## C4H8Li2O8 in P-1, (010) surface, ending in half a plane of H over half a plane of Li, O, half a plane of H and O
r2SCAN+rVV10 results
out-of-plane displacement of outer hydrogen atoms (positive away from the slab centre): -0.23 angstrom

## Mn in P4132, (110) surface, ending in half a plane of Mn over Mn
DFT (r2SCAN) results
out-of-plane displacement of outer manganese atoms (positive away from the slab centre): 0.04 angstrom

## AlB2-type YB$_{2}$ (0001), terminated by a half layer of Y over 2 B
DFT (r2SCAN) results
out-of-plane displacement of outer yttrium atoms (positive away from the slab centre): -0.19 angstrom

## ThSe$_{2}$ (100) in #62, terminated by Se over Se
r2SCAN+rVV10 results
out-of-plane displacement of outer selenium atoms (positive away from the slab centre): -0.25 angstrom

## ordered Ca$_{3}$As$_{1.5}$P$_{0.5}$ (10$\bar{1}$) in #14, terminated by 2 Ca over Ca
r2SCAN+rVV10 results
out-of-plane displacement of outer calcium atoms (positive away from the slab centre): -0.47 angstrom

## BiCuPdS3 in P212121, (001) surface, ending in Cu over 2 S
DFT (r2SCAN) results
out-of-plane displacement of outer copper atoms (positive away from the slab centre): -0.56 angstrom

## Rh$_{4}$FeSi$_{2}$ (01$\bar{1}$2) in #166, terminated by a half layer of Fe over 2 Rh
DFT (r2SCAN) results
out-of-plane displacement of outer iron atoms (positive away from the slab centre): 0.04 angstrom

## LaF$_{3}$ (10$\bar{1}$0) in #194, terminated by a half layer of F over LaF$_{2}$
DFT (r2SCAN) results
out-of-plane displacement of outer fluorine atoms (positive away from the slab centre): -0.06 angstrom

## VSe4 in C2/c, (10-1) surface, ending in Se over 2 Se and Se
r2SCAN+rVV10 results
out-of-plane displacement of outer selenium atoms (positive away from the slab centre): -0.01 angstrom

## CsUZrTe5 in Pmma, (010) surface, ending in half a plane of Cs over 2 Te
r2SCAN+rVV10 results
out-of-plane displacement of outer cesium atoms (positive away from the slab centre): -0.43 angstrom

## HoMn₂Ge₂(103) slab in I4/mmm, outermost layer Mn, subsurface Ge
DFT (r2SCAN) results
out-of-plane displacement of outer manganese atoms (positive away from the slab centre): -0.14 angstrom

## FeUSi (001) in #62, terminated by U over Si
DFT (r2SCAN) results
out-of-plane displacement of outer uranium atoms (positive away from the slab centre): -0.64 angstrom

## CuAu-ordered AlCuS$_{2}$ (112), terminated by AlCuS2 over AlCuS2
DFT (r2SCAN) results
out-of-plane displacement of outer aluminum atoms (positive away from the slab centre): -0.58 angstrom
out-of-plane displacement of outer copper atoms (positive away from the slab centre): -0.50 angstrom

## Fe$_{2}$BaP$_{2}$ (101) in #139, terminated by P over Fe
DFT (r2SCAN) results
out-of-plane displacement of outer phosphorus atoms (positive away from the slab centre): -0.03 angstrom

## CuHoS$_{2}$ (001) in #62, terminated by Cu over a half layer of S and 2 Ho
DFT (r2SCAN) results
out-of-plane displacement of outer copper atoms (positive away from the slab centre): -0.36 angstrom

## PbAgEr (10$\bar{1}$0) in #189, terminated by a half layer of PbAgEr over Ag
DFT (r2SCAN) results
out-of-plane displacement of outer erbium atoms (positive away from the slab centre): -0.24 angstrom
out-of-plane displacement of outer silver atoms (positive away from the slab centre): -0.40 angstrom
out-of-plane displacement of outer lead atoms (positive away from the slab centre): 0.46 angstrom

## ErH3 in P-3c1, (0001) surface, ending in 3 H over H
DFT (r2SCAN) results
out-of-plane displacement of outer hydrogen atoms (positive away from the slab centre): 0.01 angstrom

## ZnCa$_{2}$Si$_{3}$ (001) in #69, terminated by a half layer of Ca over ZnSi
DFT (r2SCAN) results
out-of-plane displacement of outer calcium atoms (positive away from the slab centre): -0.11 angstrom

## ZnCdSeS (11$\bar{2}$0) in #160, terminated by ZnCdSeS over ZnCdSeS
DFT (r2SCAN) results
out-of-plane displacement of outer cadmium atoms (positive away from the slab centre): -0.25 angstrom
out-of-plane displacement of outer sulfur atoms (positive away from the slab centre): -0.23 angstrom
out-of-plane displacement of outer zinc atoms (positive away from the slab centre): -0.67 angstrom
out-of-plane displacement of outer selenium atoms (positive away from the slab centre): 0.46 angstrom

## Zr$_{3}$Te$_{4}$ (20$\bar{1}$) in #12, terminated by Te over Te and Zr
r2SCAN+rVV10 results
out-of-plane displacement of outer tellurium atoms (positive away from the slab centre): -0.01 angstrom

## Al$_{2}$Mg (101) in #141, terminated by Mg over Al, Mg and Al
DFT (r2SCAN) results
out-of-plane displacement of outer magnesium atoms (positive away from the slab centre): -0.01 angstrom

## BiNdBa$_{2}$O$_{6}$ (001) in #12, terminated by a half layer of Bi over 2 O
DFT (r2SCAN) results
out-of-plane displacement of outer bismuth atoms (positive away from the slab centre): -0.11 angstrom

## FeNi3 in P63/mmc, (10-10) surface, ending in 2 Ni over FeNi
DFT (r2SCAN) results
out-of-plane displacement of outer nickel atoms (positive away from the slab centre): -0.11 angstrom

## Fe$_{6}$Ge$_{2}$Si (10$\bar{1}$0) in #189, terminated by Fe over Ge
DFT (r2SCAN) results
out-of-plane displacement of outer iron atoms (positive away from the slab centre): -0.17 angstrom